Computed values

a-Si₂₀Al₁₈.₅O₄₉.₂N₁₂.₃
functional: r2SCAN+rVV10
remark: a learned potential made the glass; this method failed its lab check; its conductivities tend to be low
κ at 300 K in the Allen-Feldman model: 1.11 W/m-K
thermal diffusivity at 300 K: 0.531 mm²/s

amorphous germanium-selenium-sulfur (28 at.% Ge, 62 at.% Se and 10 at.% S)
functional: r2SCAN+rVV10
remark: a learned potential made the glass; this method failed its lab check; its conductivities tend to be low
κ at 300 K in the Allen-Feldman model: 0.138 W/m-K
thermal diffusivity at 300 K: 0.110 mm²/s

a-Zn₂₃Ge₁₂.₃Sn₅.₇O₅₉
functional: r2SCAN+rVV10
remark: a learned potential made the glass; this method failed its lab check; its conductivities tend to be low
κ at 300 K in the Allen-Feldman model: 0.746 W/m-K
thermal diffusivity at 300 K: 0.293 mm²/s

a-Zr₃₄.₁Sc₅.₁O₃₁N₂₉.₈
functional: r2SCAN+rVV10
remark: a learned potential made the glass; this method failed its lab check; its conductivities tend to be low
κ at 300 K in the Allen-Feldman model: 0.989 W/m-K
thermal diffusivity at 300 K: 0.421 mm²/s